Calculated properties

formula & symmetry & system & method & result \\
\hline
Ta2PdS6 & C2/m, monoclinic & +3% equibiaxial strain in (100), other strain components zero & vdW-DF-C09 & density of states within about 0.2 eV of the Fermi level 0.088 states/eV per atom \\
monoclinic HfO2 & P21/c & -1.5% biaxial strain in the (001) plane & PET-OMAD-S (machine-learned potential) & energy relative to the unstrained cell 6.863 meV/atom; mean in-plane stress, positive in tension -6.317 GPa \\
AgTe2O5 & C2/c, monoclinic & - & TM & density of states within about 0.4 eV of the Fermi level 0.247 states/eV per atom \\
MgIn2Te4 & Ama2, orthorhombic & - & HSE06 hybrid DFT & calculated smallest direct gap 1.292 eV \\